When the strontium iridium boride SrIr4B4 [P42/n] is calculated with PBEsol, the B p-projected N(EF) is 0.0878 per eV per atom of any kind.

When the titanium boride Ti3B4 [Immm] is calculated with r2SCAN, the B p-projected N(EF) is 0.0347 per eV per atom of any kind.